| Formula | Symmetry | System | Method | Remark | ⁵⁹Co nuclear quadrupole coupling constant [MHz] |
|---|---|---|---|---|---|
| cubic diamond (carbon) | - | substitutional cobalt atom, charge 0, spin 1/2, about C2v symmetry, nucleus: Co with 4 C at 1.73 to 1.75 Å, part of the defect and with the most spin | DD-PBE0 on HSE06 geometries | not checked against measurements | -162 |
| zircon-type hafnium silicate | - | substitutional cobalt on the hafnium site, charge -2, spin 3/2, about Cs symmetry, nucleus: Co with 6 O at 2.05 to 2.33 Å, part of the defect and with the most spin | PBEsol on HSE06 geometries | not checked against measurements | -92.6 |
| rutile GeO2 | P42/mnm | Co on Ge's site, charge 0, spin 1/2, about D2h symmetry, nucleus: Co with 6 O at 1.87 Å, part of the defect and with the most spin | r2SCAN on HSE06 geometries | not checked against measurements | -124 |